First-principles data

formula, symmetry, functional, real part of the relative permittivity at 633 nm, imaginary permittivity ε″ at 633 nm
LaRuP2, P21/m, r2SCAN meta-GGA, 5.5, 17